{"formula": "alpha-gallium mononitride", "case": "In at the Ga position neighboring a vacancy on the Ga sublattice, charge -2, spin 1/2, about Cs symmetry, nucleus: N with 4 Ga at 1.94 to 1.97 Å, 2.96 Å from the atom with the most spin, mean of 2 alike", "xc": "DD-PBE0 on HSE06 geometries", "a_iso(¹⁴N) [MHz]": 4.99, "axial part b of the ¹⁴N hyperfine interaction (A∥ = a_iso + 2b) [MHz]": 2.33, "C_Q(¹⁴N) [MHz]": 0.15, "local spin population from Voronoi analysis [electrons]": 0.040}
{"formula": "4H-carborundum", "case": "Be at the Si position neighboring O in an interstitial position, in its lowest form at each charge", "xc": "HSEsol", "remark": "not checked against measurements", "lowest principal value of the elastic dipole tensor for q = -1, E_F = E_VBM (positive = expansive) [eV]": 4.4, "intermediate principal value of the elastic dipole tensor (positive = expansive) for charge state -1, Fermi level at the VBM [eV]": 5.9, "P_1 in the -1 charge state for E_F = E_v (elastic dipole principal values ordered P_1 ≥ P_2 ≥ P_3, positive for dilatation of the crystal) [eV]": 25.1}
{"formula": "TiCl4(ads) → TiCl3(ads) + Cl(ads) on Al3Ti(110) (Al termination, Ti precoverage 17.9 nm⁻²)", "case": "1.4 nm² cell", "xc": "optB88-vdW//rev-vdW-DF2", "remark": "the same calculation in rev-vdW-DF2 missed its lab check on clean surfaces' barriers; the surface itself rearranges", "E_a,app (from the gas-phase reactant) [eV]": -6.65, "coverage-induced shift of the transition-state energy from its clean-surface value, both relative to the gas phase [eV]": -4.82}
{"formula": "amorphous InGaZnO4 of low density (4.75 g/cm³)", "case": "O atom (bonded to 1 In, 1 Ga and 1 Zn; to 1 In, 1 Ga and 2 Zn without the defect; 2.11 Å from the defect) at an O vacancy (charge +2; the missing O was bonded to 2 Ga and 2 Zn; nearest metals Ga at 1.7 Å, Zn at 2.1 Å, Ga at 2.5 Å, Zn at 2.7 Å and Ga at 3.1 Å)", "xc": "LAK on r2SCAN geometries", "remark": "such values missed their lab check; a learned potential made the glass; includes a lasting rearrangement of the glass; the sign means little, as η is near 1", "¹⁷O quadrupolar coupling constant C_Q [MHz]": -3.78}
{"formula": "gas-phase reaction FeCp2 + NH3 → FeCp(NH2) + CpH", "xc": "transition-state theory on r2SCAN-D4//PBE0-D3(BJ)", "remark": "not checked against measurements; the products need a change of spin; the barrier from the reactants' complex may be much higher", "log10 of the pseudo-first-order rate constant in s⁻¹ at 100 Pa of co-reactant and 200 °C": -19.6, "log10 of the pseudo-first-order rate constant in s⁻¹ at 100 Pa of co-reactant and 300 °C": -15.5}
{"formula": "amorphous In-Ga oxide (In:Ga = 1:5)", "case": "O atom (bonded to 1 In and 2 Ga; 2.91 Å from the defect) at an O vacancy (charge +2; the missing O was bonded to 1 In and 2 Ga; nearest metals Ga at 2.1 Å, In at 2.3 Å, Ga at 3.1 Å, Ga at 3.5 Å and In at 3.6 Å)", "xc": "LAK on r2SCAN geometries", "remark": "such values missed their lab check; a learned potential made the glass", "¹⁷O quadrupolar coupling constant C_Q [MHz]": 4.07}
{"formula": "reaction Rh(CH2CHCHCH2)(Cp)* → Rh(Cp)* + CH2CHCHCH2* on Rh(211) precovered with 7.9 O per nm²", "case": "1.78 nm² cell", "xc": "harmonic transition-state theory on RPBE//rev-vdW-DF2", "remark": "the surface itself rearranges; the layer rearranges into a higher form than its reference, and a lower one may exist; only an estimate, as no saddle converged; may be too fast, as any rise to the separated fragments isn't counted", "log10(reaction probability per collision from the gas) at 300 °C, site blocking by the layer ignored": -14.6}
{"formula": "reaction MoHCp(CO)3* → MoH(cyclo[CCHCHCHCH])(CO)3* + H* on Mo(110) precovered with 11.4 O per nm²", "case": "1.75 nm² cell", "xc": "harmonic transition-state theory on RPBE//rev-vdW-DF2", "remark": "the layer has a lower arrangement that the search missed; the barrier may be far too high, as the path may not begin at the reactant's lowest pose; may be too fast, as any rise to the separated fragments isn't counted", "log10(reaction probability per collision from the gas) at 300 °C, site blocking by the layer ignored": -25.2}
{"formula": "intermediate of the gas-phase ligand exchange WO2Cl2 + Al(N(CH3)2)3 → WO2(N(CH3)2)Cl + Al(N(CH3)2)2Cl", "case": "singlet, with both the old and the new bonds", "xc": "PBE0-D3(BJ)//ωB97X-D3(BJ)", "remark": "not checked against measurements", "H − H(separated reactants) at 298 K [kJ/mol]": -143.6}
{"formula": "Nb/β-Si3N4(0001) (single adatom, clean surface)", "case": "unreacted with the surface", "xc": "PBEsol", "remark": "the same calculation in r2SCAN+rVV10 missed its lab check; rests on an intact structure that is metastable against reacting with the surface; the program warned about an electronic state; the surface is metastable, as it has a lower form", "atomic binding energy to the surface, referenced to the atom in vacuum (positive if bound) [eV]": 7.72}
{"formula": "amorphous Ga-Zn oxide (Ga:Zn = 1:2)", "case": "O atom (bonded to 1 Ga and 3 Zn; 2.91 Å from the defect) at an O vacancy holding one H (charge +1; as H on metal; the missing O was bonded to 1 Ga and 3 Zn; nearest metals Zn at 1.8 Å, Zn at 1.9 Å, Zn at 2.8 Å, Ga at 3.0 Å and Zn at 3.2 Å)", "xc": "LAK on r2SCAN geometries", "remark": "such values missed their lab check; a learned potential made the glass; includes a lasting rearrangement of the glass; the sign means little, as η is near 1", "¹⁷O quadrupolar coupling constant C_Q [MHz]": 3.20}
{"formula": "(101) face of α-cristobalite (SiO2) bearing 4.9 single silanols (≡Si–OH) per square nanometre", "case": "reaction O-SiH3* + O → O-SiH2* + OH (hydrogen abstraction by a radical; following O-H* + SiH3(NiPr2) → O-SiH3* + HNiPr2; the grafted Si is bonded to one O of the surface), 1.63 nm² cell", "xc": "HSE06-D3(BJ)//r2SCAN+rVV10", "calculated pre-reaction bandgap of the thin slab with surface states included [eV]": 7.51, "E_HOMO − E_vac of the slab before the reaction step [eV]": -8.85, "slab LUMO energy relative to vacuum before the reaction step [eV]": -1.34, "calculated band gap of the thin slab after the reaction step (surface states included, any gas-phase product removed) [eV]": 3.08, "slab HOMO energy vs. vacuum after reaction (any gas-phase product removed) [eV]": -6.02, "lowest unoccupied eigenvalue of the final-state slab (E_vac = 0, any gas-phase product removed) [eV]": -2.93}
{"formula": "molybdenum monocarbide (MoC)", "sg": "P-6m2", "case": "Au in an interstitial position", "xc": "r2SCAN", "remark": "not checked against measurements; it pushes an atom of C off its site", "E_sol(Au) vs. bulk Au [eV]": 11.45}
{"formula": "gaseous Rh(hfac)(CO)", "case": "name: carbonyl(hexafluoroacetylacetonato)rhodium", "xc": "binary-encounter-Bethe (BEB) theory on G0W0 levels//ωB97X-D3(BJ)", "remark": "not checked against measurements", "total electron ionization (EI) cross-section maximum [Å²]": 27.4, "energy of the electron-impact ionisation cross-section maximum [eV]": 99}
{"formula": "amorphous indium-zinc oxide (1:5 In:Zn)", "case": "Zn atom (bonded to 4 O; 2.35 Å from the defect) (the lower in coupling of 2 such) at interstitial H (charge -1; as a hydroxyl; nearest metals Zn at 2.3 Å, Zn at 2.3 Å, Zn at 2.6 Å, In at 2.6 Å and In at 2.6 Å)", "xc": "LAK on r2SCAN geometries", "remark": "such values missed their lab check; a learned potential made the glass; metals trap two of the electrons, and in HSE06 such forms are almost never as stable as charge +1", "C_Q(⁶⁷Zn) [MHz]": -30.2}
{"formula": "gaseous Ir(thd)(CO)2", "case": "name: dicarbonyl(2,2,6,6-tetramethyl-3,5-heptanedionato)iridium", "xc": "binary-encounter-Bethe (BEB) theory on G0W0 levels//ωB97X-D3(BJ)", "remark": "not checked against measurements", "Maxwellian EII rate coefficient at kT_e = 2 eV [m³/s]": 1.3e-15, "Maxwellian EII rate coefficient at kT_e = 3 eV [m³/s]": 9.4e-15, "Maxwellian EII rate coefficient at kT_e = 5 eV [m³/s]": 5.9e-14, "Maxwellian EII rate coefficient at kT_e = 10 eV [m³/s]": 3e-13}